compound & symmetry & case & functional & remark & result \\
\hline
monoclinic HfSe4W & Cm, monoclinic & - & rev-vdW-DF2 & - & density of states within about 0.2 eV of the Fermi level 0.539 states/eV per atom \\
rhombohedral Sb2SnTe4 & R-3m, rhombohedral & atomically thin sheet, 2 layers thick & rev-vdW-DF2 & doubtful & cleavage energy 0.35 J/m2 \\